Computed values

EV93 gives Co2 Si4 Ti1 W1 (P2/m) a DOS within ~0.4 eV of EF of 0.608 states/eV per atom and a largest atomic spin magnetic moment of 0.001 μB.
HSEsol predicts that La2 Mg1 (P4/mmm) has a computed E_gap of 0.0 eV.
BEEF-vdW gives C6 Nb5 Ti1 (C2/m) a DOS within ~0.4 eV of EF of 0.361 states/eV per atom.
HSEsol gives the (11-20) surface of wurtzite CdO (P63mc) (5.4 Å film) an ionization potential of 6.7 eV.
LDA gives a (101) film of Y3Rh2Sn (about 10 Å thick (on the ordered crystal's own axes)) a DOS within ~0.2 eV of EF of 0.645 states/eV per atom.
HSE gives neutral Srᵢ in Ba1 Mg4 Sr1 (F4̄3m) (24-atom cell) a DOS within ~0.4 eV of EF of 0.649 states/eV per atom.
HSE gives a (101̄0)-oriented Ni1 Ru5 surface (R32) (4.0 Å film) a WF of 4.3 eV.
PET-OMat-S (machine-learned potential) gives Al5 Co1 Y1 (P4/mmm) an elastic modulus C44 of 67.61 GPa and a Poisson's ratio (Voigt–Reuss–Hill average) of 0.187.
OFR2 gives Co5 Ni3 Ru2 (P3m1) a DOS within ~0.4 eV of EF of 1.142 states/eV per atom, a spin polarization P close to the Fermi level of -34.19 % and a largest atomic spin magnetic moment of 1.780 μB.
PET-OMAD-S (machine-learned potential) gives a (110)-oriented Se1 Te1 Y2 surface (P4mm) (11.6 Å film) (remark: doubtful) a surface energy per unit area of 0.3 J m⁻².
SevenNet-0 (machine-learned potential) predicts that O6 Th1 Ti2 (C2/m) has a formation enthalpy of -3.4 eV per atom. In the lab, it shows a formation enthalpy of -3095 kJ/mol (monoclinic (thorutite), 298 K).
HSE gives a (112̄0)-oriented Ga2 In3 P1 Sb4 surface (R3m) (8.8 Å film) (remark: doubtful: it includes the strain energy of another functional's geometry) a surface energy per unit area of 0.3 J m⁻².
rev-vdW-DF2 predicts that Te_As (3-fold site) in As2 Ba2 Pt1 (C2/m) (1 in 12) has a DOS within ~0.4 eV of EF of 0.419 states/eV per atom.
r²SCAN predicts that Si_Ge in Ca3 Ga3 Ge2 Pd1 (P31m) (1 in 6) has a DOS within ~0.4 eV of EF of 0.330 states/eV per atom.
rMS-RPBEl predicts that Os_Fe in CsCl-type FeSi (3.12% Os) (remark: doubtful) has a DOS within ~0.4 eV of EF of 0.273 states/eV per atom.
HSEsol gives a free-standing 2D crystal of Mg1 O4 W1 (C2/c) (2 layers) an ionization potential of 9.6 eV.
r²SCAN gives a (001)-oriented orthorhombic PtSi surface (8.9 Å film) a DOS within ~0.2 eV of EF of 0.345 states/eV per atom.
MS0 gives Mg2 S1 Te4 Zn3 (R3m) an electron band mass of 0.14 m_e.
PET-OMat-S (machine-learned potential) gives Co substituting for Ru in LaYRu4 (F-43m) (1 in 16) a ΔE_sub of 0.0 eV.
optB86b-vdW gives a (110)-oriented Al3 Pt2 Rh1 surface (P4/mmm) (6.2 Å film) (remark: doubtful: it includes the strain energy of another functional's geometry) a surface energy per unit area of 1.7 J m⁻².
PET-MAD-S 1.6 (machine-learned potential) gives neutral V_Ti (site 3 of 3) in S3 Ti2 (P3̄1c) (40-atom cell, Ti-rich) a defect formation energy of 3.7 eV.
MACE-MPA-0 (machine-learned potential) gives Hf_La in Ba2 La1 O6 Ta1 (R3̄) (1 in 4) a ΔE_sub of -0.2 eV.
HSE gives neutral V_O (site 3 of 4) in Ge1 O8 Ti3 (P2) (24-atom cell) a computed largest Eg near the Fermi energy of 2.818 eV and a computed occupied-unoccupied gap of 2.818 eV.
rVV10 predicts that a free-standing 2D crystal of I6 Mg2 V1 (C2/m) (2 layers) (remark: doubtful) has an orientationally averaged effective hole mass (harmonic average) of 3.456 m_e.